HSE06-D3(BJ)//r²SCAN+rVV10 run on 2×1 reconstruction of the clean Si(001) surface, reaction Si3H8(g) → Si3H7* + H* (dissociative adsorption) at the two atoms of one dimer (bare Si and bare Si), cell cross-section 2.36 nm² parallel to the surface (remark: r2SCAN+rVV10 missed its lab check on barriers; a lower path may exist) finished: activation energy from the adsorbed state = 0.21 eV, apparent barrier referenced to separated reactants = -0.83 eV, reverse activation barrier Ea(rev) = 2.03 eV, overall activation energy, largest rise from any state to a later one = 0.21 eV
r²SCAN+rVV10 run on zinc-blende GaSb, carbon-for-antimony substitution finished: QTAIM charge of the C atom with the defect in the -1 charge state = -1.35 e
G0W0 from r²SCAN + r²SCAN relaxation energies run on bixbyite Y₂O₃, platinum interstitial defect (remark: a lower state may be missing; spin-orbit coupling matters here, and is left out; less sure for a partly filled d or f shell; a charge may not be stable; the carriers may be the host's own; the host's gap may be too narrow; not converged with the cell's size; not checked against measurements) finished: (-3/-2) level relative to the valence band maximum = 5.99 eV
PBEsol (partly with r²SCAN force constants) + T-matrix and Boltzmann transport run on c-BN, hafnium-for-boron substitution, net charge +1 per defect, number density 1 x 10^20/cm^3, scattering by free charge carriers excluded (remark: the same calculation in r2SCAN missed its lab check on dopants that give free carriers; from a small supercell, whose images affect the defect strongly) finished: LTC at 300 K with the defect modelled solely by its mass difference ΔM = 324 W/(m·K)
r2SCAN run on Ge (Fd-3m), interstitial H at the 30° Shockley partial, Burgers vector 1/6⟨112⟩, line along ⟨110⟩, glide plane (111), core structure: glide set, with its core atoms paired along the line, one defect per 16.1 Å of line finished: shortest bond length of H at the dislocation core in the -1 charge state = 1.56 Å, q_Löwdin(H) at the dislocation core, defect charge q = -1 = -0.08 e, distance r from the core center, most stable site, charge state -1 = 1.0 Å, excess Voronoi volume, in the undecorated dislocation core, of the lowest-energy site for defect charge -1 = 3.9 %
LAK on r²SCAN geometries run on ZnO:B (P63mc, [B] = 2.6×10²¹ cm⁻³, 6.25% of Zn sites), non-SOC calculation, ordered array of neutral impurities, host at its undoped r2SCAN lattice constants (remark: the same calculation in HSE06 missed its lab check) finished: computed Eg(doped) − Eg(undoped), taken between host-like band edges = -0.208 eV
LAK on r²SCAN geometries run on amorphous In-Ga-Zn-O (In:Ga:Zn = 1:3:6), H atom (neighbours Zn at 1.73 Å (which has 3 O), Ga at 1.85 Å (3 O); nearest O at 2.55 and 2.77 Å) at an O vacancy holding one H (charge 0; as H on metal; the missing O was bonded to 1 Ga and 3 Zn; nearest metals Ga at 1.8 Å, Zn at 1.9 Å, Zn at 2.4 Å, Zn at 2.7 Å and Ga at 2.9 Å) (remark: a learned potential made the glass; it may ionize in a larger cell; this form is never the stable one in HSE06) finished: s contribution to the local spin moment in the PAW sphere = 0.019 electrons
r²SCAN+rVV10 run on NH₂-functionalized (101) face of α-cristobalite SiO₂ (4.9 groups/nm²), band of the rock of CH3 bonded to C (mixed with the rock of CH2 bonded to C and N; the 4th highest in wavenumber of 4 such; 2 modes per cell) at the reacting site after the step N-H* + Hf(NEtMe)4 → N-Hf(NEtMe)3* + HNEtMe, cell covering 1.6 square nanometres (remark: such values missed their lab check in r2SCAN+rVV10; one of several forms of this termination; the product may have lower forms) finished: lowest harmonic frequency in the band = 786 1/cm, ν̃_harm of the band's highest-wavenumber component = 796 1/cm, harmonic IR band position for out-of-plane polarization = 787 1/cm, harmonic vibrational frequency (E ∥ surface) = 794 1/cm
scalar-relativistic PBE0 run on He–Al pair (neutral atoms, isolated), lowest state found, referenced to the free atoms (remark: not checked against measurements) finished: interaction energy ΔE_int at 1.2 Å = 4.494 eV, interaction energy ΔE_int at 1.3 Å = 3.128 eV, interaction energy ΔE_int at 1.4 Å = 2.245 eV, interaction energy ΔE_int at 1.5 Å = 1.655 eV, interaction energy ΔE_int at 1.6 Å = 1.243 eV, interaction energy ΔE_int at 1.8 Å = 0.722 eV
r²SCAN+rVV10 run on HfO₂ in the tetragonal P42/nmc structure with In replacing 6.25% of the cations, charge-balanced by vacancies on 1.56% of the O sites, in-plane cell vectors of the polar phase's (001) plane scaled by 0% biaxial strain, own orientation of lowest energy, one special quasi-random Hf₃₀In₂O₆₃ cell (remark: not checked against measurements; the tetragonal cell is distorted, and is tetragonal only on average) finished: smallest pseudocubic lattice constant = 5.028 Å, length of the middle pseudocubic axis = 5.077 Å, longest cell edge in the pseudocubic setting = 5.232 Å
HSE06 on r²SCAN+rVV10 geometries run on rock-salt GaN co-doped with 16.7 at.% Mg and 16.7 at.% Si (cation basis), fully relaxed Ga₃₂Mg₈Si₈N₄₈ supercell, one special quasi-random structure (remark: this method missed its lab check) finished: computed band gap (counting any defect levels) = 2.68 eV
r²SCAN+rVV10 run on a-Al₂O₃ with an OH site density of 7.2 sites/nm², Mo(CO)6 adsorbed on a full inhibitor layer of 1,3-dimethylimidazol-2-ylidene (bound by IMe → IMe*; 0.9 per nm²), cell footprint 1.11 nm² (remark: not checked against measurements; one patch of a glass that a learned potential made; the slab has a lower form) finished: molecular adsorption energy (negative if bound) = -0.87 eV
B2GP-PLYP-D3(BJ)//ωB97X-D3(BJ) run on gas-phase NCO⁺ formation via e⁻ + WCl₅(NCO) → WCl₅ + NCO⁺ + 2e⁻ (remark: not checked against measurements) finished: thermochemical threshold at 0 K = 14.69 eV
RPBE run on Al adatom on Al(110) (remark: the same calculation in r2SCAN+rVV10 missed its lab check on barriers) finished: lowest hopping diffusion barrier = 0.554 eV, hopping barrier in the direction with the second-lowest diffusion barrier = 0.799 eV, exchange diffusion barrier with a surface atom = 0.529 eV
ωB97M-V without VV10//ωB97X-D3(BJ) run on gaseous Mo(OMe)3, name: trimethoxomolybdenum finished: dipole moment μ = 2.68 D
r²SCAN+rVV10 run on SiH2(NHtBu)2 adsorbed on TiN(111), with a full layer of NH in the places of the next N, non-dissociative adsorption, θ = 0.68 nm⁻² (remark: an idealized termination) finished: surface deformation energy = 0.04 eV, distortion energy of the adsorbate, E_dist,ads = 0.09 eV, interaction energy of the deformed adsorbate and surface = -0.99 eV, E_ads,nl (nonlocal dispersion part of the adsorption energy) = -0.68 eV
ωB97X-D3(BJ) run on gaseous RuOBr4⁺, doublet, rearranged, cation of: tetrabromooxoruthenium finished: R_Ru–O = 1.605 Å, Ru-Br distance (min.) = 2.293 Å
RPBE//rev-vdW-DF2 run on the reaction MoO2(CH3)Cl* → MoO2Cl* + CH3* on Mo(321) (remark: the barrier may be too low, as DFT didn't follow the whole path) finished: activation energy (Ea) relative to the adsorbed reactant state = 0.26 eV
ωB97M-V without VV10//ωB97X-D3(BJ) run on gaseous C2HF5, name: pentafluoroethane finished: dipole moment μ = 1.54 D, rotationally averaged electronic polarisability in the static limit = 4.74 Å^3
r²SCAN + a Boltzmann size-effect model run on L12 Al₃Lu, single-crystalline, (001) top surface, I ∥ [100], specularity parameter p = 0 at all surfaces (remark: not checked against measurements; its bulk resistivity comes from a calculation that missed its lab check) finished: resistivity of a 5 nm wide square wire at 295 K = 38.8 μΩ cm, resistivity of a 10 nm wide square wire at 295 K = 22.6 μΩ cm, resistivity of a 20 nm wide square wire at 295 K = 14.4 μΩ cm
r2SCAN run on F_i in a-In-Ga-Zn-O (In:Ga:Zn = 4:2:3), charge: -1, species: fluoride, F neighbors: Ga 2.14 Å, In 2.16 Å (remark: a learned potential made the glass) finished: highest harmonic vibrational frequency of the defect atoms (host fixed) = 355 1/cm, q_Bader of that F = -0.81 e
harmonic transition-state theory on r²SCAN+rVV10//rev-vdW-DF2 run on CH₂C(O)CHC(CH₂)O* → CH₂CCHC(CH₂)O* + O* step on the Si-terminated PtSi(011) slab (axes b < a < c) (remark: the same calculation in rev-vdW-DF2 missed its lab check on barriers; the surface itself rearranges; the barrier may be too low, as DFT didn't follow the whole path) finished: 300 °C reverse rate constant per site at unit coverages, log10(k/s⁻¹) = 3.8
r²SCAN+rVV10 run on clean Cu(111) surface after uptake of 1.5 H atoms/nm², simulation cell with a 0.66 nm² cross-section parallel to the surface (remark: from a provisional projection) finished: initial-state average ICOHP of the back bonds to Cu left unbroken, for surface Cu that gains 1 added H neighbours = -0.86 eV, mean ICOHP of the intact Cu–Cu back bonds after modification, for surface Cu bonded to 1 added H = -0.79 eV
r²SCAN+rVV10 run on (0001) surface of ruthenium with a quarter monolayer of oxygen in a (2×2) array of hcp hollows, following uptake of 23.8 fluorine atoms per square nanometer, reaction 1/2 F2(g) → F(surface), simulation cell with a 1.01 nm² cross-section parallel to the surface (remark: this method missed its lab check; a rebuilt layer, which a real surface needn't reach) finished: average reaction energy from zero to this coverage = -2.59 eV, ΔEr averaged over the coverage interval starting at 15.9 nm⁻² and ending at this coverage = -2.55 eV